Simulation summary

We ran DFT (r2SCAN) on RhBO3 in R-3c and found that its minimum optical phonon frequency ω_min at the Γ point (imaginary modes negative) is 269.6 cm-1.
When V2Fe3Sn3 in #47 is calculated with SevenNet-0 (machine-learned potential), the minimum optical phonon frequency ω_min at the Γ point (imaginary modes negative) is -100.5 cm-1.
When In4BPSb4 in #160 is calculated with PET-OMat-S (machine-learned potential), the minimum optical phonon frequency ω_min at the Γ point (imaginary modes negative) is -176.5 cm-1.
We ran PET-OMAD-S (machine-learned potential) on ordered In0.5Al2.5As2Bi in #156 and found that its minimum optical phonon frequency ω_min at the Γ point (imaginary modes negative) is 20.59 cm-1.
When HfFeSi in #129 is calculated with DFT-PBEsol, the minimum optical phonon frequency ω_min at the Γ point (imaginary modes negative) is 94.30 cm-1.
When C18H10F2N2O4 in P-1 is calculated with r2SCAN+D3(BJ), the minimum optical phonon frequency ω_min at the Γ point (imaginary modes negative) is 61.22 cm-1.
When SrIr3Zn2 in #191 is calculated with SevenNet-0 (machine-learned potential), the minimum optical phonon frequency ω_min at the Γ point (imaginary modes negative) is -40.59 cm-1.
We ran MACE-MPA-0 (machine-learned potential) on Ca5Tl4Sn in P4/mmm and found that its minimum optical phonon frequency ω_min at the Γ point (imaginary modes negative) is 29.46 cm-1.
We ran MACE-MPA-0 (machine-learned potential) on MgCoAgIn in P-42m and found that its minimum optical phonon frequency ω_min at the Γ point (imaginary modes negative) is 54.37 cm-1.
When Ta2In3 in #83 is calculated with DFT-PBEsol, the minimum optical phonon frequency ω_min at the Γ point (imaginary modes negative) is 73.83 cm-1.
When Ca3Ga4Si2 in #12 is calculated with PET-MAD-S 1.6 (machine-learned potential), the minimum optical phonon frequency ω_min at the Γ point (imaginary modes negative) is 58.33 cm-1.
We ran SevenNet-0 (machine-learned potential) on Ta2CoCuAl4 in #166 and found that its minimum optical phonon frequency ω_min at the Γ point (imaginary modes negative) is -37.11 cm-1.
When Co2AuAl4 in #44 is calculated with DFT-PBEsol, the minimum optical phonon frequency ω_min at the Γ point (imaginary modes negative) is 65.03 cm-1.
When CoPt2Pd in P4/mmm is calculated with EAM (force field), the minimum optical phonon frequency ω_min at the Γ point (imaginary modes negative) is 78.00 cm-1.
When Cs2LiMnCl6 in #225 is calculated with SevenNet-l3i5 (machine-learned potential), the minimum optical phonon frequency ω_min at the Γ point (imaginary modes negative) is 50.69 cm-1.
When TiTaIrNi5 in #25 is calculated with PET-OMat-S (machine-learned potential), the minimum optical phonon frequency ω_min at the Γ point (imaginary modes negative) is 117.8 cm-1.
We ran PET-MAD-S 1.6 (machine-learned potential) on ordered YTa0.5Nb0.5Si in #115 and found that its minimum optical phonon frequency ω_min at the Γ point (imaginary modes negative) is 121.2 cm-1.
We ran PET-OMat-S (machine-learned potential) on Au3Ge in #221 and found that its minimum optical phonon frequency ω_min at the Γ point (imaginary modes negative) is 47.39 cm-1.
When Ga2Al4AsSb5 in P3m1 is calculated with DFT-PBEsol, the minimum optical phonon frequency ω_min at the Γ point (imaginary modes negative) is 31.56 cm-1.
When Lu3NbO7 in #63 is calculated with DFT-PBEsol, the minimum optical phonon frequency ω_min at the Γ point (imaginary modes negative) is -94.47 cm-1, the average electronic part of the relative permittivity is 5.181 and the long-wavelength refractive index n_∞ averaged over polarisation directions is 2.276.
We ran MACE-MPA-0 (machine-learned potential) on Ni3PdSn3 in #8 and found that its minimum optical phonon frequency ω_min at the Γ point (imaginary modes negative) is 54.79 cm-1.
We ran MACE-MPA-0 (machine-learned potential) on Zr2MnIr2ZnAl2 in #42 and found that its minimum optical phonon frequency ω_min at the Γ point (imaginary modes negative) is -43.78 cm-1.
We ran PET-OMat-S (machine-learned potential) on Co2Ni7 in #162 and found that its minimum optical phonon frequency ω_min at the Γ point (imaginary modes negative) is 123.2 cm-1.
We ran DFT-PBEsol on Ta7Co in #229 and found that its minimum optical phonon frequency ω_min at the Γ point (imaginary modes negative) is 61.95 cm-1.
When ordered Cd0.5Zn0.5Te in #160 (-2% biaxial strain in the (0001) plane) is calculated with DFT-PBEsol, the minimum optical phonon frequency ω_min at the Γ point (imaginary modes negative) is 32.65 cm-1.
When Pt3AgIn2 in #123 is calculated with DFT-PBEsol, the minimum optical phonon frequency ω_min at the Γ point (imaginary modes negative) is 49.84 cm-1, the refractive index n (λ = 193 nm) is 1.809 and the extinction coefficient at 193 nm is 2.138.
We ran PET-OMat-S (machine-learned potential) on MnCo2Al3 in I4/mmm and found that its minimum optical phonon frequency ω_min at the Γ point (imaginary modes negative) is 155.5 cm-1.
We ran PET-OMat-S (machine-learned potential) on Co6VSi4 in P-6m2 and found that its minimum optical phonon frequency ω_min at the Γ point (imaginary modes negative) is 84.61 cm-1.
We ran MACE-MPA-0 (machine-learned potential) on Cr7Pt in #139 and found that its minimum optical phonon frequency ω_min at the Γ point (imaginary modes negative) is 114.9 cm-1.
When MnCoZrSi2 in I-4m2 is calculated with DFT-PBEsol, the minimum optical phonon frequency ω_min at the Γ point (imaginary modes negative) is 155.7 cm-1.
When Tl2TeS4 in #12 is calculated with rev-vdW-DF2, the minimum optical phonon frequency ω_min at the Γ point (imaginary modes negative) is -75.94 cm-1.
We ran PET-OMat-S (machine-learned potential) on Ca2Pt2In in #71 and found that its minimum optical phonon frequency ω_min at the Γ point (imaginary modes negative) is 62.13 cm-1.